Calculated properties

monoclinic hafnium(IV) oxide (P2_1/c, No. 14), P on the O site (P_O), threefold O site, charge +1, P relaxed off the site, like an interstitial beside a vacancy; r2SCAN; distance from P to O (the 2nd nearest O among the neighbors of P and of its starting site): 2.57 Å; stretching force constant between P and O (the 2nd nearest O among the neighbors of P and of its starting site): 1.2 eV/Å²; distance from P to O (the 3rd nearest O among the neighbors of P and of its starting site): 3.07 Å; stretching force constant between P and O (the 3rd nearest O among the neighbors of P and of its starting site): 1.5 eV/Å²; distance from P to O (the 4th nearest O among the neighbors of P and of its starting site): 3.22 Å; stretching force constant between P and O (the 4th nearest O among the neighbors of P and of its starting site): 0.6 eV/Å²